Computed values

Crystal	Symmetry	Method	Remark	E$_f$ [eV atom⁻¹]	experimental value
HfGeSi$_4$N$_8$	Pm, No. 6	DFT-PBEsol	doubtful	-1.06	-
ordered PbTe$_{0.5}$Se$_{0.5}$	Cm, No. 8	DFT-r2SCAN	-	-0.54	-
CuTlSe2	I-42d	DFT-PBEsol	-	-0.22	formation enthalpy -97.91 kJ/mol (298 K, EMF)
NaCl-type LiI	-	DFT-PBEsol	-	-1.38	formation enthalpy -270.3 kJ/mol (cubic, 298 K)
TiTl$_2$F$_6$	P$\bar{3}$m1, No. 164	WC	doubtful: it includes the strain energy of another functional's geometry	-2.72	-
L12 PtFe$_3$	Pm$\bar{3}$m, No. 221	DFT-PBEsol	-	-0.04	-
Zn$_2$InCd$_3$Pt$_2$	I4mm, No. 107	PET-MAD-S 1.6 (machine-learned potential)	-	-0.20	-
NaRb$_6$Cs$_5$O$_{12}$	Pmm2, No. 25	DFT-PBEsol	-	-1.08	-
ordered GaTe$_{0.5}$Se$_{0.375}$S$_{0.125}$	P3m1, No. 156	r2SCAN+rVV10	doubtful: it includes the strain energy of another functional's geometry	-0.51	-
TaNbP4	Cm	PET-OMat-S (machine-learned potential)	-	-0.63	-
ordered Sn$_{0.5}$Si$_{0.25}$Ge$_{0.25}$O$_2$	Immm, No. 71	DFT (LDA)	doubtful: it includes the strain energy of another functional's geometry	-2.21	-
Ta2WMoS8	Cm	PET-OMAD-S (machine-learned potential)	doubtful: it includes the strain energy of another functional's geometry	-1.04	-